Simulation summary

Compound & Space group & Case & Method & Remark & Formation energy [eV] \\
\hline
Si$_{4}$GeSn$_{3}$ & Amm2, No. 38 & neutral V$_\text{Si}$ (site 1 of 3), 32-atom supercell, referenced to the pure elements & GGA-PBEsol & - & 1.27 \\
Ir$_{2}$PtCuAl$_{8}$ & P422, No. 89 & neutral V$_\text{Ir}$ (next to 8 Al and 2 Cu), 24-atom supercell, referenced to the pure elements & SCAN & doubtful: it includes the strain energy of another functional's geometry & 3.32 \\
ScRu$_{6}$P$_{4}$ & P-6m2, No. 187 & neutral V$_\text{Ru}$ (4-fold site), 33-atom supercell, referenced to the pure elements & rMS-RPBEl & doubtful: it includes the strain energy of another functional's geometry & 1.49 \\
Ti$_{3}$InS$_{6}$ & R-3, No. 148 & neutral Ti$_\text{i}$, 40-atom supercell, referenced to the pure elements & LDA & doubtful: it includes the strain energy of another functional's geometry & -1.12 \\